- Au<sub>5</sub>SbS<sub>4</sub> (#9): r²SCAN+rVV10 cell volume per atom 22.7 Å³ per atom
- Cu<sub>3</sub>SnO<sub>5</sub> (#19): r²SCAN+U cell volume per atom 11.0 Å³ per atom
- Ba5TeS4 (R-3m): r²SCAN+rVV10 cell volume per atom 34.6 Å³ per atom
- Ge2NbO6 (P-1): DFT-r2SCAN cell volume per atom 10.1 Å³ per atom
- Ni<sub>2</sub>FeRuO<sub>6</sub> (#146): r²SCAN+U cell volume per atom 10.1 Å³ per atom
- RbPbCl<sub>3</sub> (#63): r²SCAN+rVV10 cell volume per atom 31.0 Å³ per atom
- MgFeAs (#129): DFT-r2SCAN cell volume per atom 16.2 Å³ per atom
- Cu<sub>2</sub>AsF (#4): r²SCAN+rVV10 cell volume per atom 14.9 Å³ per atom